Calculated properties

1. amorphous In-Ga oxide (In:Ga = 1:5), Ga atom (bonded to 4 O at 1.81 to 1.89 Å) (the higher in coupling of 2 such), defect-free, quenched sample 2: r²SCAN with semicore states (remark: such values missed their lab check; a learned potential made the glass) quadrupole coupling C_Q of ⁷¹Ga 19.8 MHz
2. amorphous In-Ga mixed oxide with a molar In-to-Ga ratio of 1:1, Ga atom (bonded to 4 O; 3.74 Å from the defect) at an O vacancy holding one H (charge +1; as H on metal; the missing O was bonded to 4 In; nearest metals In at 2.2 Å, In at 2.3 Å, In at 2.4 Å, In at 2.5 Å and In at 3.7 Å): LAK on r²SCAN geometries (remark: such values missed their lab check; a learned potential made the glass) quadrupole coupling C_Q of ⁷¹Ga -9.3 MHz
3. amorphous Ga2O3 (a-Ga2O3), Ga atom (bonded to 5 O; 2.35 Å from the defect) at interstitial H (charge +1; as a hydroxyl; nearest metals Ga at 2.3 Å, Ga at 2.6 Å, Ga at 2.7 Å, Ga at 2.8 Å and Ga at 2.9 Å): LAK on r²SCAN geometries (remark: such values missed their lab check; a learned potential made the glass; includes a lasting rearrangement of the glass) quadrupole coupling C_Q of ⁷¹Ga 16.2 MHz
4. amorphous InGaZnO4 generated with a cooling rate of 270 K/ps, Ga atom (bonded to 4 O; 3.42 Å from the defect) at interstitial H (charge +1; as a hydroxyl; nearest metals Zn at 2.6 Å, In at 2.6 Å, In at 2.7 Å, Ga at 3.4 Å and Ga at 3.4 Å): DFT (r2SCAN) (remark: such values missed their lab check; a learned potential made the glass) quadrupole coupling C_Q of ⁷¹Ga -19.8 MHz, field-gradient asymmetry η 0.37
5. amorphous Ga-Zn oxide (Ga:Zn = 2:1), Ga atom (with a share of the trapped electrons; neighbours O at 1.89, 1.98 and 2.07 Å; nearest metal Ga at 2.64 Å; 1.42 Å from the defect) at an O vacancy (charge 0; the missing O was bonded to 3 Ga; nearest metals Ga at 1.4 Å, Ga at 1.6 Å, Ga at 2.3 Å, Zn at 3.2 Å and Ga at 3.3 Å): LAK on r²SCAN geometries (remark: such values missed their lab check; a learned potential made the glass; the sign means little, as η is near 1) quadrupole coupling C_Q of ⁷¹Ga -30.9 MHz, field-gradient asymmetry η 0.97
6. amorphous In-Ga-Zn-O (In:Ga:Zn = 5:1:6), Ga atom (bonded to 4 O; 3.99 Å from the defect) at an O vacancy (charge +2; the missing O was bonded to 2 In and 2 Zn; nearest metals Zn at 1.9 Å, In at 2.2 Å, In at 2.3 Å, Zn at 2.6 Å and Ga at 3.2 Å): HSE06 on r²SCAN geometries (remark: such values missed their lab check; a learned potential made the glass) quadrupole coupling C_Q of ⁷¹Ga 19.4 MHz
7. amorphous In-Ga-Zn-O (In:Ga:Zn = 2:1:1), Ga atom (neighbours O at 1.82, 1.83, 1.86 and 1.92 Å; nearest metal Zn at 3.03 Å; 2.09 Å from the defect) at an O vacancy (charge +2; the missing O was bonded to 1 In, 2 Ga and 1 Zn; nearest metals Ga at 2.1 Å, Ga at 2.2 Å, In at 2.7 Å, Ga at 3.0 Å and Zn at 3.1 Å): DFT (r2SCAN) (remark: such values missed their lab check; a learned potential made the glass; includes a lasting rearrangement of the glass) quadrupole coupling C_Q of ⁷¹Ga 12.1 MHz, field-gradient asymmetry η 0.56
8. amorphous In-Ga-Zn-O (In:Ga:Zn = 1:3:2), Ga atom (bonded to 6 O at 1.91 to 2.34 Å), defect-free quenched configuration #1: HSE06 on r²SCAN geometries (remark: such values missed their lab check; a learned potential made the glass) quadrupole coupling C_Q of ⁷¹Ga 20.0 MHz
9. amorphous In-Ga-Zn-O (In:Ga:Zn = 2:2:1), Ga atom (bonded to 4 O at 1.84 to 1.93 Å), defect-free quenched configuration #6: HSE06 on r²SCAN geometries (remark: such values missed their lab check; a learned potential made the glass) quadrupole coupling C_Q of ⁷¹Ga 12.8 MHz
10. amorphous Ga-Zn mixed oxide with a molar Ga-to-Zn ratio of 1:2, Ga atom (bonded to 4 O; 3.57 Å from the defect) at an O vacancy holding two H (charge +2; as one H on metal and a hydroxyl; the missing O was bonded to 1 Ga and 3 Zn; nearest metals Ga at 1.9 Å, Zn at 1.9 Å, Zn at 2.1 Å, Zn at 2.8 Å and Zn at 3.3 Å): DFT (r2SCAN) (remark: such values missed their lab check; a learned potential made the glass) quadrupole coupling C_Q of ⁷¹Ga 19.3 MHz, field-gradient asymmetry η 0.68
11. amorphous In-Ga mixed oxide with a molar In-to-Ga ratio of 3:1, Ga atom (bonded to 4 O at 1.82 to 1.85 Å), defect-free quenched configuration #4: DFT (r2SCAN) (remark: such values missed their lab check; a learned potential made the glass) quadrupole coupling C_Q of ⁷¹Ga 8.6 MHz, field-gradient asymmetry η 0.89
12. amorphous In-Ga-Zn oxide (In:Ga:Zn = 3:1:2), Ga atom (bonded to 4 O at 1.80 to 1.87 Å), defect-free, quenched sample 1: DFT (r2SCAN) (remark: such values missed their lab check; a learned potential made the glass) quadrupole coupling C_Q of ⁷¹Ga -16.9 MHz, field-gradient asymmetry η 0.61
13. amorphous In-Ga-Zn oxide (In:Ga:Zn = 5:1:3), Ga atom (bonded to 4 O; 2.40 Å from the defect) at interstitial H (charge -1; as a hydroxyl; nearest metals Ga at 2.4 Å, Ga at 2.6 Å, Zn at 2.6 Å, In at 2.7 Å and In at 2.8 Å): HSE06 on r²SCAN geometries (remark: such values missed their lab check; a learned potential made the glass; it may ionize in a larger cell; metals trap two of the electrons, and in HSE06 such forms are almost never as stable as charge +1; includes a lasting rearrangement of the glass) quadrupole coupling C_Q of ⁷¹Ga 9.6 MHz
14. amorphous In-Ga-Zn-O (In:Ga:Zn = 4:1:1), Ga atom (neighbours O at 1.88, 1.90, 1.92 and 1.96 Å; H at 1.79 Å; nearest metal In at 3.11 Å; 1.79 Å from the defect) at an O vacancy holding one H (charge +1; as H on metal; the missing O was bonded to 2 In, 1 Ga and 1 Zn; nearest metals Ga at 2.0 Å, Zn at 2.2 Å, In at 2.4 Å, In at 2.6 Å and In at 2.8 Å): HSE06 on r²SCAN geometries (remark: such values missed their lab check; a learned potential made the glass; the sign means little, as η is near 1) quadrupole coupling C_Q of ⁷¹Ga 10.5 MHz, field-gradient asymmetry η 0.99
15. amorphous In-Ga-Zn-O (In:Ga:Zn = 1:2:1), Ga atom (bonded to 4 O at 1.79 to 1.89 Å), defect-free quenched configuration #3: LAK on r²SCAN geometries (remark: such values missed their lab check; a learned potential made the glass) quadrupole coupling C_Q of ⁷¹Ga 19.5 MHz
16. amorphous In-Ga-Zn-O (In:Ga:Zn = 1:4:1), Ga atom (bonded to 4 O; 3.71 Å from the defect) at an O vacancy holding two H (charge 0; as two H on metals; the missing O was bonded to 1 In and 2 Ga; nearest metals Ga at 2.1 Å, Ga at 2.4 Å, In at 2.5 Å, Ga at 2.9 Å and Ga at 3.3 Å): DFT (r2SCAN) (remark: such values missed their lab check; a learned potential made the glass) quadrupole coupling C_Q of ⁷¹Ga 9.1 MHz, field-gradient asymmetry η 0.33